DFT results

[HISS] hexagonal BaPtZn (space group P-6m2, hexagonal): density of states within about 0.2 eV of the Fermi level = 0.320 states/eV per atom, mean Fermi velocity = 6.240 10⁵ m/s
[PBEsol] monoclinic K2PuCl6 (space group C2/m, monoclinic), S substituting for Cl (S_Cl) (2-fold site), 1 in every 24 substituted: net spin moment of the cell = 15 μB, largest spin moment on one atom = 3.944 μB